Computed values

* Zr6CuTe2 (#189): PET-OMat-S (machine-learned potential) (remark: without LO-TO splitting) highest zone-center phonon frequency 222 cm⁻¹
* Ga3SiSn4Bi4 (#8): MS-B86bl (remark: doubtful: it includes the strain energy of another functional's geometry) formation energy 0.14 eV per atom